DFT results

| Formula | Symmetry | Case | Functional | Remark | E_f [eV] |
|---|---|---|---|---|---|
| Fe4ScY | #216 | neutral point defect V_Fe, 24-atom cell, from the pure elements | MACE-MPA-0 (machine-learned potential) | - | 1.84 |
| MgSn5O6 | Cm | neutral O vacancy (site 2 of 3), 36-atom cell, from the pure elements | LDA | doubtful: it includes the strain energy of another functional's geometry | 4.57 |